Relaxed structures from a DFT study of these cases, among others:
- tricarbonyl(trimethylenemethane)ruthenium adsorbed on a full inhibitor layer of ethanol (bound by EtOH + OH* → C2H5O* + H2O; 5.7 per nm²) on wurtzite CoO(0001) with 5.7 bridging OH per nm² (a model of cobalt's native oxide)
- the reaction Ru(tmm)(CO)3 → C7H5O3Ru* + H* (by C-H scission; Ru(tmm)(CO)3 = tricarbonyl(trimethylenemethane)ruthenium) at a full inhibitor layer of ethanol (bound by EtOH + OH* → C2H5O* + H2O; 5.7 per nm²) on wurtzite CoO(0001) with 5.7 bridging OH per nm² (a model of cobalt's native oxide)
- the reaction [C2H5O]* + Ru(tmm)(CO)3 → [C2H5O]Ru(tmm)(CO)2* + CO (Ru(tmm)(CO)3 = tricarbonyl(trimethylenemethane)ruthenium) at a full inhibitor layer of ethanol (bound by EtOH + OH* → C2H5O* + H2O; 5.7 per nm²) on wurtzite CoO(0001) with 5.7 bridging OH per nm² (a model of cobalt's native oxide)
- the reaction Ru(tmm)(CO)3 → Ru(tmm)(CO)2* + CO (Ru(tmm)(CO)3 = tricarbonyl(trimethylenemethane)ruthenium) at a full inhibitor layer of ethanol (bound by EtOH + OH* → C2H5O* + H2O; 5.7 per nm²) on wurtzite CoO(0001) with 5.7 bridging OH per nm² (a model of cobalt's native oxide)
- tricarbonyl(trimethylenemethane)ruthenium adsorbed on a full inhibitor layer of ethanol (bound by EtOH + OH* → C2H5O* + H2O; 5.7 per nm²), less one molecule per cell, on wurtzite CoO(0001) with 5.7 bridging OH per nm² (a model of cobalt's native oxide)
- the reaction Ru(tmm)(CO)3 → C7H5O3Ru* + H* (by C-H scission, and then H2O leaves to the gas; Ru(tmm)(CO)3 = tricarbonyl(trimethylenemethane)ruthenium) at a full inhibitor layer of ethanol (bound by EtOH + OH* → C2H5O* + H2O; 5.7 per nm²), less one molecule per cell, on wurtzite CoO(0001) with 5.7 bridging OH per nm² (a model of cobalt's native oxide)
- the reaction Ru(tmm)(CO)3 → Ru(tmm)(CO)2* + CO (Ru(tmm)(CO)3 = tricarbonyl(trimethylenemethane)ruthenium) at a full inhibitor layer of ethanol (bound by EtOH + OH* → C2H5O* + H2O; 5.7 per nm²), less one molecule per cell, on wurtzite CoO(0001) with 5.7 bridging OH per nm² (a model of cobalt's native oxide)
- the reaction O-H* + Ru(tmm)(CO)3 → O-Ru(CO)3(tmm·H)* (Ru(tmm)(CO)3 = tricarbonyl(trimethylenemethane)ruthenium) at a full inhibitor layer of ethanol (bound by EtOH + OH* → C2H5O* + H2O; 5.7 per nm²), less one molecule per cell, on wurtzite CoO(0001) with 5.7 bridging OH per nm² (a model of cobalt's native oxide)

They can include metastable forms and reference structures, such as a clean host or a free molecule. Learned potentials proposed many of the starting structures, and made any amorphous part.

A slab (C23Co48H54O59Ru), relaxed in r2SCAN+rVV10 with the first 40 atoms held:
185
Lattice="12.7368 0 0 -6.3684 11.0304 0 0 0 30" pbc="T T F"
H 1.754 0.906 6
H 8.122 0.905 6.001
H 0.161 3.662 6
H 6.529 3.664 6.001
H -1.429 6.42 6.001
H 4.937 6.42 6
H -3.023 9.176 6.001
H 3.343 9.177 6.001
O 1.616 0.841 6.953
O 7.983 0.842 6.953
O 4.662 0.851 7.036
O 11.029 0.853 7.035
O 0.023 3.599 6.952
O 3.07 3.609 7.035
O 6.391 3.6 6.953
O 9.437 3.61 7.036
O -1.568 6.356 6.953
O 1.477 6.366 7.035
O 4.799 6.357 6.953
O 7.845 6.368 7.035
O -3.161 9.113 6.953
O -0.115 9.124 7.035
O 3.206 9.114 6.953
O 6.253 9.125 7.036
Co -0.131 1.685 7.573
Co 6.237 1.686 7.574
Co -1.722 4.443 7.574
Co 4.645 4.444 7.575
Co -3.314 7.199 7.574
Co 3.053 7.201 7.575
Co -4.906 9.958 7.574
Co 1.461 9.959 7.574
Co 3.227 1.888 7.74
Co 9.595 1.89 7.74
Co 1.635 4.645 7.739
Co 8.002 4.647 7.74
Co 0.044 7.403 7.741
Co 6.411 7.405 7.74
Co -1.549 10.16 7.74
Co 4.818 10.162 7.739
O 6.292 1.808 9.517
O -0.086 1.889 9.521
O -1.63 4.571 9.535
O 4.799 4.616 9.497
O 3.105 7.313 9.532
O -3.188 7.361 9.502
O 1.509 10.124 9.544
O -4.863 10.155 9.527
O 3.131 1.797 9.683
O 9.529 1.871 9.691
O 1.599 4.606 9.698
O 7.982 4.628 9.695
O 0.034 7.36 9.721
O 6.363 7.395 9.685
O -1.552 10.075 9.692
O 4.745 10.075 9.674
Co 6.356 3.659 10.13
Co -3.25 9.216 10.098
Co 3.098 9.162 10.143
Co 7.907 0.929 10.182
Co 1.457 0.95 10.229
Co 3.228 3.676 10.235
Co -1.612 6.413 10.187
Co 4.732 6.451 10.156
Co 4.72 0.881 10.311
Co 11.123 0.907 10.29
Co -0.045 3.701 10.267
Co 7.977 6.499 10.309
Co 9.567 3.707 10.411
Co 6.35 9.225 10.396
Co 1.588 6.425 10.461
Co 0.003 9.178 10.468
O -3.292 9.195 12.006
O 6.471 3.507 12.08
O -1.682 6.337 12.096
O 4.747 6.376 12.081
O 3.049 9.1 12.073
O 11.099 0.755 12.215
O 1.384 1.04 12.182
O 7.969 1.024 12.156
O 3.446 3.629 12.152
O 0.086 3.719 12.203
O 4.638 0.799 12.332
O 7.925 6.555 12.27
Co 6.25 1.676 12.448
O 9.5 3.722 12.379
O 6.346 9.21 12.364
O 1.587 6.346 12.467
O 0.007 9.179 12.462
Co 4.991 4.604 12.726
Co -3.156 7.413 12.718
Co -4.78 10.22 12.7
Co 7.894 4.677 12.759
Co 3.214 7.327 12.796
Co 1.621 10.192 12.754
Co -0.208 1.917 12.861
Co 1.793 4.401 12.864
Co 3.018 1.805 12.982
Co 9.593 1.803 13.036
Co 6.25 7.34 13.023
Co 4.593 9.996 13.001
Co -1.517 4.616 13.051
Co -0.172 7.232 13.115
Co -1.806 10.005 13.089
O 6.378 5.358 14.062
O 4.602 8.146 14.121
O -1.94 8.231 14.091
O 11.148 2.665 14.157
O -3.524 10.883 14.16
O 2.971 10.954 14.155
O 2.234 3.023 14.37
O -0.559 5.751 14.415
H 4.933 3.014 14.763
H 6.85 0.565 14.966
H 1.407 5.61 15.001
H 6.689 10.288 15.065
H 0.428 4.185 15.311
C 0.407 5.278 15.328
H 7.913 1.922 15.362
H 8.751 5.398 15.412
H -4.936 8.965 15.415
H 4.244 1.559 15.498
C 6.596 5.201 15.453
C -1.981 8.2 15.505
C 4.532 8.235 15.538
C -4.025 10.926 15.486
C 2.496 11.002 15.489
C 7.661 0.888 15.628
C 4.314 2.644 15.59
C 10.973 2.761 15.563
C 2.942 3.297 15.558
H 7.883 6.928 15.579
H 2.421 7.823 15.606
H 2.018 0.915 15.717
H 6.649 4.132 15.702
H 3.066 4.382 15.686
H 0.07 8.837 15.692
C -5.2 9.989 15.69
H 9.945 2.48 15.825
H -1.828 7.169 15.834
H 4.468 9.289 15.837
H 2.214 9.994 15.822
H -1.109 10.151 15.803
H -1.648 3.807 15.872
C 7.883 5.877 15.881
H 3.445 6.406 15.866
H -2.967 8.52 15.858
H 11.798 0.835 16.049
H 0.238 2.154 16.043
H 5.741 5.616 16.006
H 5.459 7.842 15.979
C 3.344 7.473 16.08
C -0.916 9.11 16.081
H 9.663 0.315 16.159
H -3.228 10.674 16.198
C -0.787 1.884 16.312
H 2.362 2.954 16.434
H 4.839 2.88 16.52
H 7.28 0.881 16.653
H -5.532 9.994 16.733
C 0.197 5.756 16.755
H 0.273 6.841 16.832
H 8.016 5.832 16.966
H -0.784 5.452 17.131
H 3.246 7.594 17.162
H -0.889 9.056 17.173
H -0.91 1.992 17.394
H 0.963 5.316 17.401
O 8.602 3.229 17.991
O 4.35 5.173 18.355
O 4.758 0.576 18.468
C 7.629 3.153 18.588
C 5.01 4.364 18.824
C 5.259 1.511 18.895
Ru 6.077 3.042 19.703
C 6.866 4.364 21.331
H 7.942 4.483 21.315
C 7.07 1.961 21.397
H 8.151 2.025 21.384
H 6.289 5.269 21.477
H 6.653 0.981 21.595
C 4.9 2.993 21.608
H 4.435 2.037 21.811
C 6.316 3.118 21.767
H 4.279 3.867 21.76

A slab (C23Co48H54O59Ru), relaxed in r2SCAN+rVV10 with the first 40 atoms held:
185
Lattice="12.7368 0 0 -6.3684 11.0304 0 0 0 30" pbc="T T F"
H 1.754 0.906 6
H 8.122 0.905 6.001
H 0.161 3.662 6
H 6.529 3.664 6.001
H -1.429 6.42 6.001
H 4.937 6.42 6
H -3.023 9.176 6.001
H 3.343 9.177 6.001
O 1.616 0.841 6.953
O 7.983 0.842 6.953
O 4.662 0.851 7.036
O 11.029 0.853 7.035
O 0.023 3.599 6.952
O 3.07 3.609 7.035
O 6.391 3.6 6.953
O 9.437 3.61 7.036
O -1.568 6.356 6.953
O 1.477 6.366 7.035
O 4.799 6.357 6.953
O 7.845 6.368 7.035
O -3.161 9.113 6.953
O -0.115 9.124 7.035
O 3.206 9.114 6.953
O 6.253 9.125 7.036
Co -0.131 1.685 7.573
Co 6.237 1.686 7.574
Co -1.722 4.443 7.574
Co 4.645 4.444 7.575
Co -3.314 7.199 7.574
Co 3.053 7.201 7.575
Co -4.906 9.958 7.574
Co 1.461 9.959 7.574
Co 3.227 1.888 7.74
Co 9.595 1.89 7.74
Co 1.635 4.645 7.739
Co 8.002 4.647 7.74
Co 0.044 7.403 7.741
Co 6.411 7.405 7.74
Co -1.549 10.16 7.74
Co 4.818 10.162 7.739
O 6.295 1.809 9.518
O -0.086 1.89 9.521
O -1.63 4.57 9.535
O 4.8 4.615 9.498
O 3.105 7.311 9.532
O -3.187 7.363 9.5
O 1.51 10.126 9.543
O -4.865 10.157 9.527
O 3.131 1.797 9.683
O 9.529 1.87 9.692
O 1.597 4.605 9.699
O 7.983 4.626 9.696
O 0.034 7.36 9.721
O 6.361 7.394 9.684
O -1.55 10.079 9.691
O 4.746 10.076 9.674
Co 6.356 3.659 10.133
Co -3.249 9.219 10.09
Co 3.099 9.161 10.141
Co 7.909 0.929 10.186
Co 1.456 0.952 10.231
Co 3.227 3.676 10.237
Co -1.611 6.413 10.185
Co 4.732 6.449 10.16
Co 4.721 0.885 10.311
Co 11.124 0.908 10.293
Co -0.047 3.7 10.27
Co 7.977 6.499 10.303
Co 9.568 3.705 10.414
Co 6.348 9.224 10.396
Co 1.587 6.425 10.461
Co 0.005 9.18 10.466
O -3.289 9.2 11.998
O 6.471 3.502 12.085
O -1.685 6.339 12.092
O 4.748 6.374 12.083
O 3.051 9.094 12.069
O 11.104 0.759 12.217
O 7.97 1.02 12.16
O 1.383 1.053 12.183
O 3.446 3.632 12.154
O 0.077 3.719 12.208
O 4.638 0.803 12.332
O 7.926 6.558 12.262
O 9.503 3.72 12.386
O 6.351 9.209 12.364
Co 6.253 1.671 12.458
O 1.582 6.348 12.467
O 0.007 9.18 12.458
Co 4.993 4.601 12.731
Co 7.893 4.68 12.748
Co -3.158 7.419 12.71
Co -4.775 10.228 12.68
Co 3.213 7.323 12.797
Co 1.624 10.187 12.757
Co -0.209 1.923 12.88
Co 1.788 4.404 12.86
Co 3.022 1.813 12.989
Co 9.593 1.796 13.044
Co -1.521 4.618 13.05
Co 6.253 7.339 13.028
Co 4.595 9.994 12.994
Co -0.177 7.237 13.114
Co -1.803 10.009 13.081
O 6.374 5.375 14.061
O 4.6 8.141 14.118
O -1.939 8.238 14.082
O 2.976 10.937 14.148
O 11.135 2.634 14.188
O -3.527 10.892 14.158
O 2.218 3.031 14.363
O -0.572 5.757 14.412
H 4.91 2.983 14.867
H 6.871 0.57 15.032
H 1.392 5.647 15.009
H 6.647 10.325 14.959
H 7.967 1.925 15.321
H 0.432 4.21 15.321
C 0.396 5.302 15.332
H 8.767 5.393 15.32
H -5.01 8.975 15.329
C 6.622 5.146 15.438
C -2.02 8.215 15.493
C 4.56 8.226 15.536
C -4.073 10.923 15.464
C 2.533 11.003 15.492
C 7.714 0.908 15.645
H 4.163 1.567 15.616
C 10.99 2.779 15.593
C 2.893 3.328 15.567
H 6.681 4.066 15.625
C -5.267 10.001 15.609
H 1.979 0.914 15.703
C 4.249 2.652 15.678
H 3.039 4.414 15.658
H 7.891 6.878 15.704
H 2.454 7.799 15.673
H 0.019 8.876 15.744
H -1.868 7.189 15.836
H -3.02 8.526 15.813
H 4.491 9.277 15.839
H 2.247 10.002 15.844
H -1.176 10.178 15.806
H 9.968 2.504 15.889
H -1.625 3.834 15.863
C 7.915 5.799 15.879
H 3.495 6.386 15.874
H 5.779 5.526 16.033
H 5.501 7.841 15.956
H 9.72 0.311 16.138
H 11.823 0.87 16.145
H 0.265 2.184 16.052
C 3.396 7.45 16.108
C -0.983 9.141 16.098
H -3.306 10.647 16.203
C -0.753 1.93 16.356
H 2.274 3.031 16.428
H 4.73 2.91 16.627
H -5.642 9.997 16.636
H 7.38 0.955 16.685
C 0.169 5.784 16.756
H 0.242 6.87 16.83
H 8.098 5.633 16.944
H -0.815 5.481 17.123
H 3.334 7.564 17.193
H -0.99 9.088 17.191
H -0.848 2.088 17.435
H 0.928 5.347 17.412
O -3.915 8.029 18.386
O 4.602 10.059 18.437
O 2.148 1.576 18.584
C -4.514 8.836 18.933
C 1.662 0.651 19.049
C 5.62 10.099 18.958
Ru -5.469 10.162 19.929
C 6.63 8.846 21.627
C 0.101 0.221 21.717
H 7.206 7.933 21.712
H 5.557 8.743 21.723
C -4.102 10.187 21.703
H 11.761 0.173 21.814
H -3.482 9.304 21.791
H 2.764 0.106 21.859
H 0.55 1.194 21.872
C -5.496 10.083 22.006

A slab (C23Co48H54O59Ru), relaxed in r2SCAN+rVV10 with the first 40 atoms held:
185
Lattice="12.7368 0 0 -6.3684 11.0304 0 0 0 30" pbc="T T F"
H 1.754 0.906 6
H 8.122 0.905 6.001
H 0.161 3.662 6
H 6.529 3.664 6.001
H -1.429 6.42 6.001
H 4.937 6.42 6
H -3.023 9.176 6.001
H 3.343 9.177 6.001
O 1.616 0.841 6.953
O 7.983 0.842 6.953
O 4.662 0.851 7.036
O 11.029 0.853 7.035
O 0.023 3.599 6.952
O 3.07 3.609 7.035
O 6.391 3.6 6.953
O 9.437 3.61 7.036
O -1.568 6.356 6.953
O 1.477 6.366 7.035
O 4.799 6.357 6.953
O 7.845 6.368 7.035
O -3.161 9.113 6.953
O -0.115 9.124 7.035
O 3.206 9.114 6.953
O 6.253 9.125 7.036
Co -0.131 1.685 7.573
Co 6.237 1.686 7.574
Co -1.722 4.443 7.574
Co 4.645 4.444 7.575
Co -3.314 7.199 7.574
Co 3.053 7.201 7.575
Co -4.906 9.958 7.574
Co 1.461 9.959 7.574
Co 3.227 1.888 7.74
Co 9.595 1.89 7.74
Co 1.635 4.645 7.739
Co 8.002 4.647 7.74
Co 0.044 7.403 7.741
Co 6.411 7.405 7.74
Co -1.549 10.16 7.74
Co 4.818 10.162 7.739
O 6.295 1.804 9.519
O -0.085 1.89 9.523
O -1.629 4.569 9.535
O 4.796 4.609 9.498
O 3.106 7.308 9.533
O -3.187 7.36 9.5
O 1.511 10.122 9.543
O -4.863 10.157 9.526
O 3.135 1.797 9.684
O 9.529 1.869 9.691
O 1.599 4.603 9.701
O 7.982 4.625 9.695
O 0.035 7.359 9.721
O 6.357 7.393 9.684
O -1.549 10.077 9.69
O 4.746 10.076 9.674
Co 6.355 3.656 10.129
Co -3.248 9.216 10.087
Co 3.101 9.159 10.139
Co 7.911 0.925 10.186
Co 1.458 0.953 10.233
Co 3.226 3.673 10.245
Co -1.61 6.411 10.183
Co 4.731 6.443 10.162
Co 4.721 0.881 10.314
Co 11.124 0.908 10.292
Co -0.046 3.7 10.273
Co 7.974 6.499 10.3
Co 9.568 3.703 10.411
Co 6.349 9.224 10.392
Co 1.588 6.423 10.462
Co 0.005 9.177 10.467
O -3.283 9.202 11.994
O 6.468 3.51 12.081
O -1.685 6.335 12.091
O 4.749 6.367 12.086
O 3.058 9.093 12.066
O 11.104 0.762 12.216
O 7.965 1.018 12.16
O 1.385 1.058 12.182
O 3.44 3.631 12.164
O 0.075 3.722 12.212
O 4.642 0.804 12.335
O 7.927 6.562 12.259
O 9.5 3.719 12.38
O 6.354 9.213 12.358
Co 6.249 1.684 12.457
O 1.583 6.351 12.47
O 0.009 9.178 12.459
Co 4.99 4.596 12.744
Co 7.893 4.683 12.737
Co -3.153 7.421 12.702
Co -4.772 10.231 12.672
Co 3.217 7.324 12.796
Co 1.628 10.184 12.754
Co -0.209 1.924 12.879
Co 1.784 4.406 12.87
Co 3.024 1.812 13.003
Co 9.588 1.795 13.041
Co 6.255 7.342 13.017
Co 4.598 9.999 12.997
Co -1.528 4.616 13.056
Co -0.178 7.233 13.111
Co -1.8 10.009 13.083
O 6.382 5.368 14.069
O 4.606 8.15 14.112
O -1.946 8.239 14.089
O -3.52 10.892 14.148
O 2.979 10.934 14.145
O 11.126 2.644 14.183
O 2.204 3.027 14.371
O -0.585 5.758 14.416
H 4.867 3.114 14.929
H 6.659 10.3 14.941
H 6.861 0.525 15.017
H 1.377 5.627 15.015
H 8.827 5.303 15.228
H 0.402 4.198 15.321
C 0.376 5.291 15.336
H -4.994 8.957 15.316
H 7.943 1.88 15.353
C 6.679 5.134 15.435
C -2.018 8.207 15.499
C 4.59 8.189 15.531
C -4.068 10.912 15.454
C 2.522 10.964 15.485
C 7.694 0.854 15.648
H 4.206 1.603 15.568
C 10.971 2.75 15.59
C 2.826 3.276 15.614
H 6.709 4.053 15.626
H 8.019 6.821 15.63
C -5.257 9.982 15.595
H 1.974 0.898 15.697
C 4.222 2.686 15.706
H 2.507 7.674 15.724
H 0.021 8.867 15.747
H 2.889 4.358 15.792
C 8.013 5.744 15.817
H 3.611 6.294 15.784
H -1.866 7.178 15.835
H -3.018 8.519 15.824
H 2.245 9.951 15.81
H -1.175 10.168 15.822
H 9.942 2.482 15.869
H -1.631 3.795 15.892
H 5.558 7.839 15.921
H 4.475 9.225 15.871
H 9.699 0.265 16.149
H 11.777 0.814 16.081
H 0.232 2.119 16.051
H 5.876 5.544 16.065
C 3.479 7.333 16.096
C -0.98 9.129 16.106
H -3.299 10.643 16.192
C -0.791 1.864 16.334
H 2.213 2.871 16.434
H -5.633 9.973 16.621
H 7.347 0.871 16.685
H 4.674 2.906 16.678
C 0.152 5.769 16.761
H 0.238 6.853 16.841
H 8.236 5.575 16.875
H -0.837 5.476 17.123
H 3.459 7.37 17.189
H -0.979 9.07 17.198
H -0.897 1.981 17.417
H 0.901 5.319 17.419
H 7.266 7.698 18.016
H -3.852 8.564 18.051
O 4.409 10.024 18.46
O 2.131 1.205 18.58
C -4.738 8.25 18.592
C 5.422 9.984 18.992
C 1.585 0.323 19.062
Ru -5.631 9.848 19.888
C 8.091 8.017 19.999
H 6.091 7.187 20.12
H -2.861 9.231 20.211
C 6.845 7.756 20.65
C -3.769 8.902 20.701
C -6.162 10.751 21.487
H 6.826 7.683 21.73
H -3.736 8.855 21.782
O -0.102 0.231 22.463

A slab (C16Co48H48O56), relaxed in r2SCAN+rVV10 with the first 40 atoms held:
168
Lattice="12.7368 0 0 -6.3684 11.0304 0 0 0 25" pbc="T T F"
H 1.754 0.906 6.001
H 8.122 0.905 6.001
H 0.161 3.662 6
H 6.529 3.664 6.001
H -1.429 6.42 6.001
H 4.937 6.42 6.001
H -3.023 9.176 6.001
H 3.343 9.177 6.001
O 1.616 0.841 6.953
O 7.983 0.842 6.953
O 4.662 0.851 7.036
O 11.029 0.853 7.035
O 0.023 3.599 6.952
O 3.07 3.609 7.035
O 6.391 3.6 6.953
O 9.437 3.61 7.036
O -1.568 6.356 6.953
O 1.477 6.366 7.035
O 4.799 6.357 6.953
O 7.845 6.368 7.035
O -3.161 9.113 6.953
O -0.115 9.124 7.035
O 3.206 9.114 6.953
O 6.253 9.125 7.036
Co -0.131 1.685 7.573
Co 6.237 1.686 7.574
Co -1.722 4.443 7.574
Co 4.645 4.444 7.574
Co -3.314 7.199 7.574
Co 3.053 7.201 7.574
Co -4.906 9.958 7.574
Co 1.461 9.959 7.574
Co 3.227 1.888 7.74
Co 9.595 1.89 7.74
Co 1.635 4.645 7.739
Co 8.002 4.647 7.74
Co 0.044 7.403 7.741
Co 6.411 7.405 7.739
Co -1.549 10.16 7.74
Co 4.818 10.162 7.739
O 6.334 1.767 9.529
O -0.085 1.865 9.523
O -1.595 4.594 9.528
O 4.82 4.585 9.486
O 3.128 7.302 9.519
O -3.241 7.376 9.534
O -4.887 10.155 9.51
O 1.51 10.157 9.537
O 3.216 1.81 9.684
O 9.553 1.859 9.709
O 1.577 4.568 9.7
O 7.966 4.66 9.691
O 0.021 7.348 9.702
O 6.371 7.394 9.693
O -1.608 10.066 9.708
O 4.724 10.135 9.664
Co 6.378 3.632 10.121
Co 4.75 6.415 10.13
Co 3.105 9.176 10.099
Co 1.499 0.965 10.172
Co 3.237 3.694 10.233
Co -1.643 6.431 10.177
Co -3.316 9.227 10.157
Co 7.942 0.934 10.269
Co -0.058 3.65 10.311
Co 9.57 3.727 10.338
Co 4.769 0.872 10.356
Co 11.152 0.926 10.411
Co 1.59 6.408 10.391
Co 7.951 6.495 10.398
Co 0.006 9.183 10.383
Co 6.309 9.251 10.354
O 6.497 3.37 12.027
O 3.054 9.045 11.995
O 1.593 1.019 12.061
O 4.818 6.225 12.051
O -1.725 6.424 12.093
O -3.469 9.307 12.097
O 0.006 3.588 12.247
O 3.446 3.738 12.167
O 11.221 0.807 12.339
O 8.157 0.994 12.28
O 9.523 3.852 12.293
O 6.188 9.227 12.306
O 1.584 6.328 12.386
O 7.862 6.523 12.408
O 0.016 9.145 12.374
O 4.699 0.779 12.454
Co 6.397 1.548 12.502
Co 3.259 7.254 12.608
Co -3.206 7.464 12.729
Co 3.105 1.91 12.771
Co 1.689 4.396 12.783
Co 5.085 4.49 12.823
Co 1.648 10.12 12.804
Co -4.993 10.264 12.82
Co 9.811 2.002 12.856
Co 7.86 4.6 12.856
Co 6.149 7.389 12.864
Co -1.755 9.897 12.862
Co -1.491 4.655 13.008
Co -0.133 7.242 13.02
Co 4.499 10.013 13.09
Co 0.08 1.812 13.305
O 1.91 2.815 14.149
O 4.54 7.958 14.083
O -2.074 8.393 14.132
O 6.468 4.627 14.249
O 11.065 2.762 14.266
O -0.531 5.838 14.329
O 2.895 10.304 14.299
O 0.694 0.161 14.385
H 8.871 1.19 14.985
H 1.415 5.569 14.982
H 4.491 2.5 15.061
H 6.434 6.537 15.059
H 6.402 9.385 15.131
H 2.831 7.829 15.215
C 8.946 0.15 15.35
H 3.923 4.152 15.34
C 0.373 5.439 15.331
H 3.897 6.419 15.299
C 3.886 7.521 15.267
H 0.458 10.817 15.257
C 6.553 5.484 15.37
H 8.707 5.536 15.402
C -2.592 8.358 15.449
H -3.688 8.485 15.42
C 6.432 10.45 15.406
C 2.364 2.67 15.484
H 0.239 4.373 15.524
H 5.383 10.77 15.497
C 10.66 3.169 15.566
H 9.589 2.969 15.698
C 3.802 3.112 15.656
H -1.961 4.258 15.66
H 2.251 1.619 15.77
H -2.392 7.364 15.869
H -2.172 10.422 15.907
C 1.267 10.788 15.995
H 9.748 0.137 16.099
H 5.727 5.265 16.058
C 7.876 5.33 16.085
H 1.732 3.263 16.158
C -1.984 9.428 16.327
H 0.329 7.301 16.416
H -0.907 9.287 16.409
H 1.331 9.769 16.387
H 7.992 4.315 16.468
H -0.234 2.648 16.565
C 0.191 6.233 16.61
C 4.47 8.066 16.555
H 4.365 9.15 16.597
H 11.249 1.419 16.694
C -1.307 2.493 16.681
H 4.108 3.035 16.703
H 5.528 7.815 16.659
H -4.558 10.3 16.652
C -5.604 10.595 16.744
H 7.369 0.432 16.813
H 7.948 6.031 16.921
H -0.81 6.085 17.024
H 0.73 0.594 17.101
H -2.412 9.395 17.332
H 0.925 5.923 17.359
H 3.933 7.637 17.406
H 6.66 9.957 17.496
H -1.61 2.902 17.649

A slab (C23Co48H54O59Ru), relaxed in r2SCAN+rVV10 with the first 40 atoms held:
185
Lattice="12.7368 0 0 -6.3684 11.0304 0 0 0 30" pbc="T T F"
H 1.754 0.906 6
H 8.122 0.905 6.001
H 0.161 3.662 6
H 6.529 3.664 6.001
H -1.429 6.42 6.001
H 4.937 6.42 6
H -3.023 9.176 6.001
H 3.343 9.177 6.001
O 1.616 0.841 6.953
O 7.983 0.842 6.953
O 4.662 0.851 7.036
O 11.029 0.853 7.035
O 0.023 3.599 6.952
O 3.07 3.609 7.035
O 6.391 3.6 6.953
O 9.437 3.61 7.036
O -1.568 6.356 6.953
O 1.477 6.366 7.035
O 4.799 6.357 6.953
O 7.845 6.368 7.035
O -3.161 9.113 6.953
O -0.115 9.124 7.035
O 3.206 9.114 6.953
O 6.253 9.125 7.036
Co -0.131 1.685 7.573
Co 6.237 1.686 7.574
Co -1.722 4.443 7.574
Co 4.645 4.444 7.575
Co -3.314 7.199 7.574
Co 3.053 7.201 7.575
Co -4.906 9.958 7.574
Co 1.461 9.959 7.574
Co 3.227 1.888 7.74
Co 9.595 1.89 7.74
Co 1.635 4.645 7.739
Co 8.002 4.647 7.74
Co 0.044 7.403 7.741
Co 6.411 7.405 7.74
Co -1.549 10.16 7.74
Co 4.818 10.162 7.739
O 6.357 1.774 9.541
O -0.063 1.877 9.512
O 4.777 4.513 9.514
O -1.618 4.571 9.542
O 3.18 7.328 9.492
O -3.173 7.388 9.521
O -4.861 10.126 9.524
O 1.519 10.136 9.535
O 9.533 1.845 9.699
O 3.141 1.878 9.712
O 1.584 4.556 9.687
O 7.921 4.596 9.697
O -0.003 7.341 9.705
O 6.383 7.372 9.668
O -1.553 10.076 9.726
O 4.769 10.129 9.671
Co 4.712 0.912 9.987
Co 4.775 6.375 10.081
Co 3.133 9.183 10.086
Co 1.463 0.933 10.214
Co -1.637 6.39 10.24
Co -3.272 9.223 10.171
Co 7.938 0.917 10.299
Co 6.333 3.603 10.257
Co -0.047 3.661 10.329
Co 1.626 6.41 10.298
Co 7.991 6.474 10.304
Co 11.158 0.951 10.355
Co 3.192 3.735 10.406
Co 9.549 3.7 10.368
Co 0.041 9.166 10.412
Co 6.335 9.202 10.371
O 4.796 6.223 11.983
O 3.081 9.067 11.996
O 1.569 0.964 12.094
O -3.336 9.357 12.098
O 6.382 3.442 12.191
O 0.012 3.592 12.229
O -1.692 6.326 12.19
O 1.683 6.364 12.236
O 7.991 6.602 12.249
O 11.217 0.85 12.275
O 7.948 1.006 12.251
O 9.469 3.739 12.323
O 6.189 9.097 12.322
O 3.269 3.751 12.359
O 0.037 9.118 12.407
Co 7.864 4.685 12.716
Co 3.322 7.279 12.653
Co -3.123 7.5 12.749
Co -0.021 7.144 12.807
Co -4.966 10.177 12.789
Co 1.676 10.161 12.754
Co 4.935 4.546 12.87
Co 4.559 10.045 12.885
Co 9.654 1.829 12.988
Co 2.949 1.946 12.953
Co 6.184 7.239 12.962
Co -1.675 9.85 13.01
Co -1.521 4.495 13.08
Co 1.491 4.566 13.131
Co 6.474 1.816 13.216
Co 0.018 1.755 13.29
O 4.573 0.798 13.447
O 6.51 5.379 14.053
O 11.102 2.745 14.227
O 0.016 5.649 14.205
O 3.052 10.724 14.167
O 1.651 2.764 14.285
O 4.435 7.642 14.273
O -2.164 8.401 14.301
H 4.747 0.871 14.405
O -5.637 10.962 14.407
H 9.066 6.169 14.821
H 1.777 8.472 14.771
H 6.541 9.027 14.889
H 4.408 5.744 15.109
C 6.857 1.796 15.192
H 2.886 6.614 15.175
C 6.41 10.06 15.246
H 5.33 10.24 15.164
H 7.786 1.243 15.346
H 9.487 2.091 15.344
C 6.96 5.937 15.286
C 3.975 6.746 15.272
H 6.791 7.026 15.29
H 0.697 9.79 15.288
H -3.16 9.923 15.317
H -3.933 8.355 15.38
C -2.95 8.846 15.405
H 3.081 1.952 15.528
C 10.452 2.605 15.485
H 8.599 4.581 15.47
C 8.417 5.653 15.539
C 0.066 6.148 15.543
H -0.237 7.2 15.537
C 1.636 9.269 15.509
C 2.818 10.215 15.476
C 2.093 2.431 15.599
H 4.698 3.305 15.616
H 3.707 9.685 15.823
H 10.208 3.588 15.886
H 1.098 6.106 15.908
H 1.434 1.664 16.011
C 6.746 2.853 16.141
H 2.771 4.424 16.058
H 6.366 5.538 16.106
H 9.017 0.015 16.176
H 11.388 0.804 16.157
H -1.876 5.516 16.179
C 5.432 3.371 16.411
H -0.612 4.319 16.435
C 11.263 1.829 16.49
C 2.201 3.618 16.527
C -0.837 5.381 16.472
H 8.701 5.987 16.541
H 1.531 8.793 16.486
H -0.485 2.271 16.615
C 4.261 7.176 16.703
C -2.274 8.552 16.727
C 6.813 10.104 16.709
H 1.225 4.005 16.802
H 5.315 7.409 16.849
H -2.115 7.483 16.842
H -1.305 9.053 16.784
H -4.929 9.694 16.86
H 3.678 8.051 16.988
H 0.445 0.088 17.103
H 5.306 4.203 17.093
H 8.535 2.347 17.281
C 7.577 2.848 17.314
H 6.105 9.515 17.299
C 4.112 0.697 17.431
H 2.721 3.326 17.443
H 3.991 6.366 17.387
Ru 5.851 1.487 17.464
H 10.769 1.814 17.466
H -0.72 5.728 17.503
H -2.886 8.897 17.562
O 3.044 0.346 17.665
H 7.513 3.686 18
C 0.435 10.975 18.103
O 1.01 10.105 18.579
C 5.496 2.168 19.181
O 5.304 2.624 20.214
